crystal	case	theory	remark	result
decomposition of (CH₃)₃CNH₂* into CH₃C(CH₂)(CH₃)NH₂* and H* over Ru(0001) with MeCp preadsorbed at 1.9 × 10¹⁴ cm⁻²	1.59 nm² surface supercell	r2SCAN+rVV10//rev-vdW-DF2	the same calculation in rev-vdW-DF2 missed its lab check on clean surfaces' barriers; any barrier to entering the layer is left out	TS energy vs. gas-phase reactant -0.57 eV
reaction Ir(EtCp)(chd)* → Ir(chd)* + (EtCp)* on Ir(111) precovered with 7.4 O per nm²	1.61 nm² cell, chd: 1,3-cyclohexadiene	rev-vdW-DF2	this method missed its lab check on clean surfaces' barriers; any barrier to entering the layer is left out; only an estimate, as no saddle converged	TS energy vs. gas-phase reactant -0.52 eV
dissociation of adsorbed SiHCl₃ into adsorbed SiCl₃ and H on the Si-terminated C54-TiSi₂(111) surface precovered with 3.7 N(CH₃)₂/nm²	1.36 nm² surface supercell	RPBE//rev-vdW-DF2	the barrier may be too high, as the path starts above the reactants' lowest state; the layer rearranges into a higher form than its reference, and a lower one may exist; DFT didn't follow the whole path	TS energy vs. gas-phase reactant 2.16 eV
surface reaction SiHI₃(a) → SiI₃(a) + H(a) on the Si termination of hexagonal MoSi₂(10-11)	-	RPBE//rev-vdW-DF2	the saddle is mainly another motion than the bond's breaking; further bonds break past the saddle	TS energy vs. gas-phase reactant 0.70 eV
the reaction Mo((CH3)3CN)2(N(CH3)2)2* → Mo(CH3C(CH2)(CH3)N)((CH3)3CN)(N(CH3)2)2* + H* on Mo(321) precovered with 1.8 (CH3)3CN per nm²	1.67 nm² cell	r2SCAN+rVV10//rev-vdW-DF2	the same calculation in rev-vdW-DF2 missed its lab check on clean surfaces' barriers	TS energy vs. gas-phase reactant -3.85 eV; transition-state energy relative to that on the clean surface, both referenced to the gas phase 0.88 eV
Br loss from TaBr₅* to give TaBr₄* and Br* on the Si-terminated (10-12) facet of TaSi₂ already carrying 6.5 I adatoms per nm²	1.53 nm² surface supercell	rev-vdW-DF2	this method missed its lab check on clean surfaces' barriers; the surface itself rearranges; the layer rearranges into a higher form than its reference, and a lower one may exist; the search may have missed a lower arrangement of the layer; only an estimate, as no saddle converged	TS energy vs. gas-phase reactant 0.97 eV
Co(CO)₃(NO)* → Co(CO)₃* + NO* step on a mixed Co/Si-terminated CoSi(100) slab carrying 3.4 co-adsorbed CO per nm²	1.17 nm² surface supercell	RPBE//rev-vdW-DF2	the barrier may be too high, as the path starts above the reactants' lowest state	TS energy vs. gas-phase reactant 0.29 eV
the reaction Si2H6* → 2 SiH3* on Si-terminated tetragonal WSi2(112) precovered with 18.5 W per nm²	1.24 nm² cell	r2SCAN+rVV10//rev-vdW-DF2	the same calculation in rev-vdW-DF2 missed its lab check on clean surfaces' barriers; the layer is metastable; only an estimate, as no saddle converged; a reactant or product has no intact minimum	TS energy vs. gas-phase reactant -4.61 eV; transition-state energy relative to that on the clean surface, both referenced to the gas phase -4.72 eV
reaction Ni(CH2CHCH2)(Cp)* → Ni(CH2CHCH2)* + (Cp)* on Al/Ni-terminated NiAl(110) precovered with 4.3 C2H5 per nm²	0.94 nm² surface supercell	RPBE//rev-vdW-DF2	the layer rearranges into a higher form than its reference, and a lower one may exist; a lower path, on which other bonds change too, may exist; a lower path may have been missed; only an estimate, as no saddle converged	TS energy vs. gas-phase reactant 4.83 eV
SiH₃N(CH₃)₂* → SiH₂N(CH₃)₂* + H* elementary reaction on Si-terminated IrSi ((011) facet, axes b < a < c) with an Cl precoverage of 7.6 per nm²	1.57 nm² surface supercell	optB88-vdW//rev-vdW-DF2	the same calculation in rev-vdW-DF2 missed its lab check on clean surfaces' barriers; the layer rearranges into a higher form than its reference, and a lower one may exist; any barrier to entering the layer is left out	TS energy vs. gas-phase reactant 0.01 eV
SiH₂Cl₂(ads) → SiH₂Cl(ads) + Cl(ads) on Si-terminated NbSi₂(10-12), N(CH₃)₂-precovered at 3.9 nm⁻²	1.53 nm² surface supercell	optB88-vdW//rev-vdW-DF2	the same calculation in rev-vdW-DF2 missed its lab check on clean surfaces' barriers; the barrier may be far too high, as the path may not begin at the reactant's lowest pose; the layer rearranges into a higher form than its reference, and a lower one may exist; getting through the layer probably has a higher barrier; the saddle is mainly another motion than the bond's breaking; further bonds break past the saddle	TS energy vs. gas-phase reactant 0.20 eV
N₂H₄* dissociation to 2 NH₂* on Rh(211) with 1.7 ethylcyclopentadienyl (EtCp) per nm²	1.78 nm² surface supercell	RPBE//rev-vdW-DF2	any barrier to entering the layer is left out	TS energy vs. gas-phase reactant -0.40 eV
the reaction SiH2I2* → SiH2I* + I* on Ni/Si-terminated NiSi(111) precovered with 8.6 CO per nm²	1.16 nm² cell	RPBE//rev-vdW-DF2	the layer rearranges into a higher form than its reference, and a lower one may exist	TS energy vs. gas-phase reactant 3.06 eV
SiH₂Cl₂* scission to SiH₂Cl* + Cl* over Ni-terminated δ-phase Ni₂Si (100) (lattice axes b < a < c) carrying 5.7 preadsorbed CO per nm²	1.05 nm² surface supercell	rev-vdW-DF2	this method missed its lab check on clean surfaces' barriers; the barrier may be too high, as the path starts above the reactants' lowest state; the saddle has no imaginary mode on a rigid slab; the layer rearranges into a higher form than its reference, and a lower one may exist; the barrier may be too low, as DFT didn't follow the whole path	TS energy vs. gas-phase reactant -0.31 eV; transition-state energy relative to that on the clean surface, both referenced to the gas phase 0.96 eV
the reaction SiH3Cl* → SiH2Cl* + H* on Si-terminated PtSi(011) (axes b < a < c) precovered with 6.3 Cl per nm²	1.58 nm² cell	RPBE//rev-vdW-DF2	-	TS energy vs. gas-phase reactant 1.60 eV
RuCl₂(CO)₃* → RuCl₂(CO)₂* + CO* on H-precovered, Al-terminated RuAl(100) (13.0 H/nm²)	1.07 nm² surface supercell	r2SCAN+rVV10//rev-vdW-DF2	the same calculation in rev-vdW-DF2 missed its lab check on clean surfaces' barriers; the barrier may be too high, as the path starts above the reactants' lowest state; the layer rearranges into a higher form than its reference, and a lower one may exist; any barrier to entering the layer is left out	TS energy vs. gas-phase reactant -4.46 eV
Si₃H₈(ads) → SiH₃SiH₂SiH₂(ads) + H(ads) over F-precovered (12.3 per nm²) Ru/Si-terminated RuSi(110) of the CsCl type	0.97 nm² surface supercell	RPBE//rev-vdW-DF2	the layer has a lower arrangement that the search missed; the surface itself rearranges; counts from the reactant's rearranged layer; may include a further rebuilding of the surface; the top lies below the separated reactants or products	TS energy vs. gas-phase reactant 0.57 eV
reaction SiH3N(CH3)2* → N(CH3)2* + SiH3* on Si-terminated NiSi2(111) precovered with 3.5 N(CH3)2 per nm²	1.15 nm² surface supercell	RPBE//rev-vdW-DF2	the layer rearranges into a higher form than its reference, and a lower one may exist	TS energy vs. gas-phase reactant 3.13 eV
bond-breaking step that turns adsorbed SiH₃F into adsorbed SiH₃ plus fluorine adatom on Co/Si-terminated CoSi₂(110)	-	rev-vdW-DF2	this method missed its lab check; it probably has a faster way to split; only an estimate, as no saddle converged; a reactant or product has no intact minimum	TS energy vs. gas-phase reactant -0.21 eV
reaction Al(CH3)2Cl* → Al(CH3)Cl* + CH3* on Al-terminated γ-TiAl(110) precovered with 17.5 F per nm²	1.37 nm² surface supercell	optB88-vdW//rev-vdW-DF2	the same calculation in rev-vdW-DF2 missed its lab check on clean surfaces' barriers; the layer has a lower arrangement that the search missed; the barrier may be too high, as the path starts above the reactants' lowest state; the surface itself rearranges; the search may have missed a lower arrangement of the layer; may include a further rebuilding of the surface; any barrier to entering the layer is left out; DFT didn't follow the whole path	TS energy vs. gas-phase reactant -0.29 eV
the reaction AlH(CH3)2* → Al(CH3)2* + H* on Al-terminated Al3Ti(110) precovered with 6.4 I per nm²	1.4 nm² cell	optB88-vdW//rev-vdW-DF2	the same calculation in rev-vdW-DF2 missed its lab check on clean surfaces' barriers; the layer has a lower arrangement that the search missed; the barrier may be far too high, as the path may not begin at the reactant's lowest pose; counts from the reactant's rearranged layer; the top may be too high, as its layer is in a higher form than the reactant's; any barrier to entering the layer is left out	TS energy vs. gas-phase reactant -0.61 eV
the reaction AlCl3* → AlCl2* + Cl* on Al/Ir-terminated IrAl(110) precovered with 3.9 Al per nm²	1.02 nm² cell	rev-vdW-DF2	this method missed its lab check on clean surfaces' barriers	TS energy vs. gas-phase reactant -1.44 eV
AlH(CH₃)₂(ads) → Al(CH₃)₂(ads) + H(ads) on Al-terminated Al₃Ta(110), CH₃-precovered at 8.6 nm⁻²	1.4 nm² surface supercell	optB88-vdW//rev-vdW-DF2	the same calculation in rev-vdW-DF2 missed its lab check on clean surfaces' barriers; the layer has a lower arrangement that the search missed; the layer rearranges into a higher form than its reference, and a lower one may exist	TS energy vs. gas-phase reactant 1.04 eV
bond-breaking step that turns adsorbed SiF₂I₂ into adsorbed SiF₂I plus iodine adatom on Si/Ti-terminated Ti₅Si₃(0001)	-	optB88-vdW//rev-vdW-DF2	the same calculation in rev-vdW-DF2 missed its lab check; the program warned about an electronic state; it probably has a faster way to split	TS energy vs. gas-phase reactant -2.56 eV